According to DFT (PBEsol), IrAlS (space group No. 31) has a volume of 15.9 Å³/atom.